{"formula": "Ni₁₂P₇Sr₂", "sg": "P6̄, No. 174", "xc": "r2SCAN", "Bader volume averaged over Sr sites [Å^3]": 15.1, "Bader volume averaged over Ni sites [Å^3]": 10.9, "Bader volume averaged over P sites [Å^3]": 15.1}
{"formula": "Au₄Zn₃Zr", "sg": "R3̄m, No. 166", "xc": "r2SCAN", "Bader volume averaged over Zr sites [Å^3]": 13.8, "Bader volume averaged over Au sites [Å^3]": 21.5, "Bader volume averaged over Zn sites [Å^3]": 12.0}
{"formula": "La₄O₂Sb₃Sr₂", "sg": "I4/mmm, No. 139", "xc": "r²SCAN+rVV10", "Bader volume averaged over Sr sites [Å^3]": 21.4, "Bader volume averaged over La sites [Å^3]": 23.5, "Bader volume averaged over Sb sites [Å^3]": 50.0, "Bader volume averaged over O sites [Å^3]": 15.1}
{"formula": "Cu₃Ni₂Zn₂", "sg": "P1̄, No. 2", "xc": "r2SCAN", "Bader volume averaged over Ni sites [Å^3]": 11.8, "Bader volume averaged over Cu sites [Å^3]": 11.6, "Bader volume averaged over Zn sites [Å^3]": 11.3}
{"formula": "Al₄AuCa₂Zn₃", "sg": "P4̄m2, No. 115", "xc": "r2SCAN", "Bader volume averaged over Ca sites [Å^3]": 14.4, "Bader volume averaged over Au sites [Å^3]": 31.5, "Bader volume averaged over Zn sites [Å^3]": 25.2, "Bader volume averaged over Al sites [Å^3]": 14.5}
{"formula": "Cu2AgAu2Ga2", "sg": "C2/m", "xc": "r2SCAN", "Bader volume averaged over Cu sites [Å^3]": 12.1, "Bader volume averaged over Ag sites [Å^3]": 16.4, "Bader volume averaged over Au sites [Å^3]": 19.8, "Bader volume averaged over Ga sites [Å^3]": 13.1}
{"formula": "Cr₃O₈Tl", "sg": "C2/m, No. 12", "xc": "r²SCAN+U", "Bader volume averaged over Tl sites [Å^3]": 28.6, "Bader volume averaged over Cr sites [Å^3]": 7.4, "Bader volume averaged over O sites [Å^3]": 15.8}
{"formula": "Ca2Mg2Zn15", "sg": "R-3m", "xc": "r2SCAN", "Bader volume averaged over Ca sites [Å^3]": 14.2, "Bader volume averaged over Mg sites [Å^3]": 6.6, "Bader volume averaged over Zn sites [Å^3]": 18.0}
{"formula": "Cs₃LiPa₃Se₈", "sg": "R3̄m, No. 166", "xc": "r²SCAN+rVV10", "Bader volume averaged over Cs sites [Å^3]": 38.7, "Bader volume averaged over Li sites [Å^3]": 4.4, "Bader volume averaged over Pa sites [Å^3]": 21.6, "Bader volume averaged over Se sites [Å^3]": 39.3}
{"formula": "Y2Ni4Ga3Si", "sg": "P-4m2", "xc": "r2SCAN", "Bader volume averaged over Y sites [Å^3]": 15.0, "Bader volume averaged over Ni sites [Å^3]": 15.7, "Bader volume averaged over Ga sites [Å^3]": 15.9, "Bader volume averaged over Si sites [Å^3]": 16.0}
{"formula": "Li15MgCd4", "sg": "P4/mmm", "xc": "r2SCAN", "Bader volume averaged over Li sites [Å^3]": 4.3, "Bader volume averaged over Mg sites [Å^3]": 63.4, "Bader volume averaged over Cd sites [Å^3]": 61.2}
{"formula": "ordered W₀.₅Mo₀.₅Te₀.₅SeS₀.₅", "sg": "P3m1, No. 156", "xc": "r²SCAN+rVV10", "Bader volume averaged over W sites [Å^3]": 15.1, "Bader volume averaged over Mo sites [Å^3]": 13.6, "Bader volume averaged over Te sites [Å^3]": 27.2, "Bader volume averaged over Se sites [Å^3]": 24.2, "Bader volume averaged over S sites [Å^3]": 22.5}